Calculated properties

Compound & Theory & Remark & Result \\
\hline
amorphous boron magnesium aluminum silicon oxide (Mg/(B+Mg+Al+Si) = 0.19, Al/(B+Mg+Al+Si) = 0.18, Si/(B+Mg+Al+Si) = 0.06) & r²SCAN+rVV10 & a learned potential made the glass & ⟨Z*⟩ of Al 2.76 e; ⟨Z*⟩ of B 2.15 e; ⟨Z*⟩ of Mg 2.05 e; ⟨Z*⟩ of O -1.60 e; ⟨Z*⟩ of Si 3.15 e \\
amorphous Si–Te–Se (20 at.% Si, 18.4 at.% Te and 61.6 at.% Se) & a learned potential & - & specific mass 3.859 g/cm³; atomic density 29.895 atoms/nm³; mean coordination number (MCN) 2.423 \\